{"formula": "antipolar Pbca phase of ZrO₂ with 6.25% cation-site Gd and 3.12% anion-site F substitution", "case": "fully relaxed, single Zr₃₀Gd₂O₆₂F₂ SQS", "xc": "r²SCAN+rVV10", "remark": "not checked against measurements", "energy relative to the polar orthorhombic Pca2_1 phase [meV per formula unit]": -10.8}
{"formula": "α-cristobalite SiO₂(101) with a single-silanol density of 4.9 nm⁻²", "case": "band of the O-H stretch of OH bonded to Si (one mode per cell) at the reacting site after the step O-H* + Mo(NtBu)2(NMe2)2 → O-Mo(NtBu)2(NMe2)* + HNMe2, 1.6 nm² supercell", "xc": "rev-vdW-DF2", "remark": "the product may have lower forms", "mean bond distance of the stretching bonds [Å]": 0.976}
{"formula": "InGaZnO₄ (amorphous, quench rate = 270 K/ps)", "case": "24 In atoms, quenched sample no. 6, free of defects", "xc": "r2SCAN", "remark": "not checked against measurements; a learned potential made the glass", "initial-state In 1s XPS shift (std. dev. over atoms) [eV]": 0.29, "most negative deviation of the initial-state indium 1s binding energy from its mean [eV]": -0.66, "most positive initial-state In 1s chemical shift from the average binding energy of these indium atoms [eV]": 0.57}
{"formula": "bixbyite indium oxide", "case": "missing In atom (V_{In}), 6-fold O-coordinated In site, mean distance 2.19 Å, total magnetic moment 3 μB for q = +2 and 2 μB for q = +1", "xc": "DD-r²SCAN", "remark": "the same atoms are lower as another defect; the spin is unsure; such barriers missed their lab check, and real ones can be far lower", "electron capture barrier from Marcus theory (initial charge state +2) [eV]": 0.36}
{"formula": "tantalum nitride", "sg": "P6̄m2", "case": "Si interstitial migration", "xc": "RPBE on r²SCAN geometries", "remark": "not checked against measurements", "migration barrier within the (001) plane [eV]": 2.73, "E_m (3D), upper bound [eV]": 4.50, "formation energy of the highest transition state for Si migration, referenced to bulk Si [eV]": 10.90, "energy of the true interstitial relative to the lowest-energy configuration, in which it occupies a host site [eV]": 1.59, "E_m for the direct interstitial mechanism, solute never residing on a host site [eV]": 1.14}
{"formula": "Co(0001) with one atom added on the surface", "case": "reaction Co* + 3 CO(g) → Co(CO)3(g) at the added Co atom (originally bonded to 3 Co), surface unit cell of 1.31 nm²", "xc": "r²SCAN+rVV10", "remark": "not checked against measurements", "overall reaction energy per atom removed [eV]": -1.42}
{"formula": "platinum ditelluride", "sg": "P3̄m1", "case": "crystal structure from r2SCAN", "xc": "HSE06 + Boltzmann transport with a constant mean free path", "remark": "not checked against measurements; without dispersion, so weakly bound layers or chains may lie too far apart", "three-axis average of the transverse orbital MR at a field-mean free path product of 100 T nm [%]": 2.0, "three-axis average of the transverse orbital MR at a field-mean free path product of 1000 T nm [%]": 73, "orbital LMR at B × MFP = 100 T nm (mean of three axes) [%]": 1.5, "orbital LMR at B × MFP = 1000 T nm (mean of three axes) [%]": 54}
{"formula": "SiO₂ glass with six Si atoms per OH group (represented by Si₃₆O₇₅H₆)", "case": "one CH4 molecule, guest stationary in the most stable position of one cell, its centre 3.14 Å from the nearest atom of the empty glass, nearest guest–host pair H–O at 2.69 Å", "xc": "r²SCAN+rVV10", "remark": "the glass is a bond-switching model", "harmonic vibrational frequency of the guest's 13th highest mode with the glass atoms frozen [1/cm]": 90}
{"formula": "SiGe", "sg": "F4̄3m", "case": "recoiling Ge atom, 144-atom simulation box at 0 K, 4 bonded Si neighbours, impulse along [-0.08 -1 -0.75] at 33° to the direction towards one of them, Ge atom 3.9 Å forward along the recoil axis and 0.6 Å off it", "xc": "r²SCAN molecular dynamics", "maximum PKA displacement at a recoil energy of 46.9 eV [Å]": 6.22, "maximum PKA displacement at a recoil energy of 51.4 eV [Å]": 6.32}
{"formula": "Br-atom loss on electron ionization of gaseous MnOBr (products: MnO⁺ + Br + 2 e⁻)", "xc": "ωB97M-V//ωB97X-D3(BJ)", "remark": "not checked against measurements; spin-contaminated", "0 K thermochemical limit for the reaction [eV]": 11.69}
{"formula": "Mo(110), with half a layer of O in threefold hollows (2×1)", "case": "C atom (bonded to 2 H and 2 C; 1.9 Å above the adsorbate-free surface's top heavy atom) of intact adsorbed 3-hexyne, coverage 0.89 per nm²", "xc": "RPBE ΔSCF on r²SCAN+rVV10 geometries", "remark": "not checked against measurements; a bond of the surface opens", "core-level C 1s binding-energy shift (relative to C bonded to 2 H and 2 C in gaseous hexyne, after adding the adsorbate-free surface's work function) [eV]": -1.89}
{"formula": "rutile SnO2", "sg": "P42/mnm", "case": "Be on Sn's site", "xc": "r2SCAN", "number of unpaired electrons (q = +2)": 0.0, "number of unpaired electrons (q = +1)": 1, "number of unpaired electrons (q = 0)": 0.0, "number of unpaired electrons (q = -1)": 1, "number of unpaired electrons (q = -2)": 0.0}
{"formula": "reaction of H₂PO₄⁻(aq) with the low-k SiOCH model cluster Si(CH₃)₃-OSiH₃ that cleaves the Si–O bond", "case": "reactants plus 3 explicit H2O, etchant conc. 1 M, direct non-adduct route", "xc": "ωB97M-V/SMD//B3LYP-D4", "remark": "this method missed its lab check", "electronic energy ΔE of the prereaction complex referenced to the free reactants [kJ/mol]": -32.5, "electronic energy of the transition state relative to the separated reactants (Si-O forms and Si-O breaks) [kJ/mol]": 54.5, "ΔE_elec of the product complex vs. separated reactants [kJ/mol]": -40.7}
{"formula": "clean tungsten (110) surface", "case": "reaction Ru(tmm)(CO)3 → C7H5O3Ru* + H* (by C-H scission; Ru(tmm)(CO)3 = tricarbonyl(trimethylenemethane)ruthenium) at a full inhibitor layer of (dimethylamino)trimethylsilane (bound by SiMe3(NMe2) → SiC5H14N* + ½ H2; 2.0 per nm²), 1.48 nm² periodic slab, gas held at 10 Pa", "xc": "transition-state theory on optB88-vdW//r²SCAN+rVV10", "remark": "not checked against measurements; with estimated vibrations", "Arrhenius activation energy E_a with the adsorbed state as initial state, T = 250 °C [eV]": 0.91, "log10(k/s⁻¹) from the adsorbed state at 250 °C": 1.5, "log10 of the reverse rate constant in s⁻¹ at 250 °C": 5.7, "log10 of the reaction probability at 250 °C": -12.1}
{"formula": "reaction HMe-amd* → Me-amd* + H* on Ni(111)", "case": "HMe-amd: N,N'-dimethylacetamidine, Me-amd: N,N'-dimethylacetamidinate", "xc": "optB88-vdW//rev-vdW-DF2", "remark": "not checked against measurements", "ΔE_rxn (species adsorbed separately) [eV]": -0.29}
{"formula": "the gas-phase dissociative ionization e⁻ + SiFClI2 → SiFI2⁺ + Cl + 2 e⁻", "xc": "PBE0-D3(BJ)//ωB97X-D3(BJ)", "remark": "not checked against measurements", "0 K thermochemical limit for the reaction [eV]": 12.07}
{"formula": "chlorine adatom layer on the aluminum-terminated Al₃Ti(110) surface", "case": "1.4 nm² surface supercell", "xc": "r²SCAN+rVV10//rev-vdW-DF2", "remark": "not checked against measurements; the surface itself rearranges; at best metastable in rev-vdW-DF2; lies above a mixture of thinner and denser layers in rev-vdW-DF2", "integral formation energy per adsorbate at 7.1 nm⁻², referred to gaseous Cl₂ [eV]": -2.36}
{"formula": "gaseous IrCp(NH3)", "case": "name: ammine(cyclopentadienyl)iridium", "xc": "ωB97M-V//ωB97X-D3(BJ)", "Ir-centred 5d character of the orbital holding the additional electron in the structurally rearranged anion [%]": 88, "Ir-centred 6s character of the orbital holding the additional electron in the structurally rearranged anion [%]": 6, "RMS radius of the excess-electron orbital in the rearranged anion [Å]": 1.4}
{"formula": "clean ruthenium (0001) surface", "case": "1-hexyne adsorbed, 1.01 nm² surface unit cell", "xc": "optB88-vdW//r²SCAN+rVV10", "remark": "not checked against measurements", "adsorption energy of the intact molecule, negative when bound [eV]": -3.19}
{"formula": "β-Si₃N₄(0001) with mixed OH/NH termination (6.0 and 6.0 groups per nm², respectively)", "case": "reaction O-H* + Mo(NtBu)2(NMe2)2 → O-Mo(NtBu)2(NMe2)* + HNMe2 (Mo(NtBu)2(NMe2)2 = bis(tert-butylimido)bis(dimethylamido)molybdenum), 1.50 nm² periodic slab, gas held at 10 Pa", "xc": "transition-state theory on ωB97M-V//r²SCAN+rVV10", "remark": "r2SCAN+rVV10 missed its lab check on sticking probabilities; a lower path may exist; the saddle may be that of another motion; the slab has a lower form", "log10(r_net / s⁻¹) per site at 150 °C, competing reactions neglected": 4.1, "log10(r_net / s⁻¹) per site at 250 °C, competing reactions neglected": 3.8, "log10(r_net / s⁻¹) per site at 350 °C, competing reactions neglected": 2.8, "log10(r_net / s⁻¹) per site at 450 °C, competing reactions neglected": 1.8}
{"formula": "organosilicate glass (SiCOH) with one methyl group to three Si (modelled as Si30C10O55H30)", "case": "reaction Si-CH3 + H2O → Si-OH + CH4 of one molecule with one Si-CH3 bond, at one 1.83 Å bond picked for a low product, with the attacked Si bonded to 3 O and 1 C, and the leaving C to 3 H and 1 Si at angles of 109°, 112° and 113° to the bond", "xc": "PBE0-D3(BJ) on r²SCAN+rVV10 geometries", "remark": "barely checked against measurements; the glass is a bond-switching model; probably about 0.2 eV too low, to judge by coupled cluster on molecules", "E(TS) − E(free molecule) − E(empty glass) [eV]": 1.66, "activation energy relative to the molecule's lowest-energy state next to the bond [eV]": 1.60}
{"formula": "a free-standing (001) film of 2 cation layers cut from polar orthorhombic (Pca21) ZrO2", "case": "polar axis c, with 1 × (OH⁻ added on the positive face and H⁺ added on the negative face) per 27 Å² cell", "xc": "r²SCAN+rVV10", "remark": "not checked against measurements; it may have no barrier to the lower form; sensitive to the arrangement of H; only metastable; the k-mesh can miss a band edge", "E_vac − E_CBM(bulk) at the positive polar face [eV]": 2.53, "electron affinity from the bulk CBM at the negative polar surface [eV]": 2.24}
{"formula": "amorphous multicomponent oxide with In, Ga and Zn cations in a mole ratio of 1:1:2", "case": "O atom (neighbours Zn at 1.84 Å (which has 3 O), Zn at 1.95 Å (4 O), Zn at 2.16 Å (5 O), In at 2.21 Å (6 O)), quenched sample no. 1, free of defects", "xc": "r²SCAN ΔSCF", "remark": "not checked against measurements; a learned potential made the glass", "O 1s XPS binding energy shift vs. the mean over O atoms in the defect-free film [eV]": -0.41}
{"formula": "ferroelectric orthorhombic hafnium oxide", "case": "Cr on the Hf site (Cr_{Hf}), using elemental reference phases for the atomic chemical potentials", "xc": "HSE06", "remark": "a hybrid suits this metal reservoir poorly; not checked against measurements", "defect formation energy at the valence band maximum (q = -2) [eV]": 12.23}